Simulation summary

r2SCAN meta-GGA gives the strontium copper gallium germanide Sr2Cu3GaGe4 (space group P-4m2) a unscreened plasma energy of free electrons of 4.63 eV, a least unscreened plasma energy over polarisations of 2.72 eV, a lowest plasmon of 13.89 eV, a sunlight absorbed by an opaque piece of 43 %, a daylight through a 10 nm film of 30 % and a width of hyperbolic range of 0.00 eV.
r2SCAN meta-GGA gives TaNi2Ir intermetallic (space group P4/mmm) a unscreened plasma energy of free electrons of 2.86 eV, a least unscreened plasma energy over polarisations of 2.79 eV, a lowest plasmon of 16.60 eV, a sunlight absorbed by an opaque piece of 40 %, a daylight through a 10 nm film of 8 % and a width of hyperbolic range of 0.00 eV.
r2SCAN meta-GGA gives YSn3 (space group Cmcm) a unscreened plasma energy of free electrons of 4.77 eV, a least unscreened plasma energy over polarisations of 3.10 eV, a lowest plasmon of 13.97 eV, a plasmonic quality −ε1/ε2 at 633 nm of 0.39, a sunlight absorbed by an opaque piece of 33 % and a daylight through a 10 nm film of 21 %.
r2SCAN meta-GGA gives PtAuZn2 intermetallic (space group I4/mmm) a unscreened plasma energy of free electrons of 7.78 eV, a least unscreened plasma energy over polarisations of 6.93 eV, a lowest plasmon of 15.09 eV, a plasmonic quality −ε1/ε2 at 633 nm of 1.1, a sunlight absorbed by an opaque piece of 30 % and a daylight through a 10 nm film of 44 %.
r2SCAN meta-GGA predicts that the strontium silver silicide SrAgSi3 (space group I4mm) has a unscreened plasma energy of free electrons of 5.30 eV, a least unscreened plasma energy over polarisations of 2.51 eV, a lowest plasmon of 14.00 eV, a sunlight absorbed by an opaque piece of 42 %, a daylight through a 10 nm film of 22 % and a width of hyperbolic range of 0.00 eV.
r2SCAN meta-GGA predicts that Mg3Ir2PdIn3 intermetallic (space group P-62m) has a unscreened plasma energy of free electrons of 5.00 eV, a least unscreened plasma energy over polarisations of 3.74 eV, a lowest plasmon of 13.82 eV, a plasmonic quality −ε1/ε2 at 633 nm of 0.62, a sunlight absorbed by an opaque piece of 34 % and a daylight through a 10 nm film of 34 %.
r2SCAN meta-GGA predicts that the scandium rhodium antimonide Sc6RhSb2 (space group P-62m) has a unscreened plasma energy of free electrons of 2.01 eV, a least unscreened plasma energy over polarisations of 1.42 eV, a lowest plasmon of 14.78 eV, a sunlight absorbed by an opaque piece of 51 %, a daylight through a 10 nm film of 41 % and a width of hyperbolic range of 0.00 eV.
r2SCAN+rVV10 predicts that the barium tin arsenide BaSnAs (space group P4/nmm) has a unscreened plasma energy of free electrons of 3.71 eV, a least unscreened plasma energy over polarisations of 2.03 eV, a lowest plasmon of 1.10 eV, a width of clear window above plasmon of 0.00 eV, a sunlight absorbed by an opaque piece of 58 % and a daylight through a 10 nm film of 48 %.
r2SCAN meta-GGA gives UOs2 intermetallic (space group P63/mmc) a unscreened plasma energy of free electrons of 3.08 eV, a least unscreened plasma energy over polarisations of 2.40 eV, a lowest plasmon of 15.74 eV, a sunlight absorbed by an opaque piece of 35 %, a daylight through a 10 nm film of 12 % and a width of hyperbolic range of 0.00 eV.
r2SCAN meta-GGA predicts that KAu3Sn3 intermetallic (space group Pmmn) has a unscreened plasma energy of free electrons of 4.25 eV, a least unscreened plasma energy over polarisations of 3.71 eV, a lowest plasmon of 11.21 eV, a plasmonic quality −ε1/ε2 at 633 nm of 0.44, a sunlight absorbed by an opaque piece of 35 % and a daylight through a 10 nm film of 21 %.
r2SCAN meta-GGA predicts that the niobium copper silicide Nb5Cu4Si4 (space group I4/m) has a unscreened plasma energy of free electrons of 2.53 eV, a least unscreened plasma energy over polarisations of 2.38 eV, a lowest plasmon of 19.61 eV, a sunlight absorbed by an opaque piece of 45 %, a daylight through a 10 nm film of 23 % and a width of hyperbolic range of 0.00 eV.
r2SCAN meta-GGA predicts that the erbium palladium germanide ErPd2Ge (space group Pnma) has a unscreened plasma energy of free electrons of 2.43 eV, a least unscreened plasma energy over polarisations of 2.05 eV, a lowest plasmon of 13.76 eV, a sunlight absorbed by an opaque piece of 46 %, a daylight through a 10 nm film of 23 % and a width of hyperbolic range of 0.00 eV.